First-principles data

Cs2RbKCd4Sb4 (space group No. 12) by HSE (remark: doubtful: it includes the strain energy of another functional's geometry) => CsKCd2Sb2–CsRbCd2Sb2 mixing energy (P-3m1 endmembers as reference) 1.394 meV atom⁻¹